Calculated properties

compound & symmetry & case & theory & remark & E_surf [J/m^2] & experimental value \\
\hline
(11-20) Ni2In-type CoMnGe surface & - & 6.1 Å thick layer & SevenNet-0 (machine-learned potential) & - & 1.55 & - \\
(010) HfTi₂CN₂ surface & Immm & 4.4 Å thick layer & PBE & - & 1.47 & - \\
(0001) ZrCu₂P₂ surface & P-3m1 & 18.2 Å thick layer & PET-OMAD-S (machine-learned potential) & - & 0.81 & - \\
SnHfGe2 & R3m & (11-20) surface, 13.0 Å film & PET-OMat-S (machine-learned potential) & doubtful: the cells may differ in a second way, such as a distortion that only some of them made, so their differences needn't come from the stated change & -0.62 & - \\
(010) VTa₂CN₂ surface & Amm2 & 13.6 Å thick layer & PBE & - & 3.25 & - \\
(110) α-Fe surface & - & 6.0 Å thick layer & PBE & - & 2.44 & Fe (Im-3m): mean surface energy = 1.95 J/m² \\
ZrGeTe4 & Cmc21 & (110) surface, 3.8 Å film & PBE & - & 0.31 & - \\
(001) CrSi surface & P2₁3 & 6.8 Å thick layer & PBE & doubtful: it includes the strain energy of another functional's geometry & 2.18 & - \\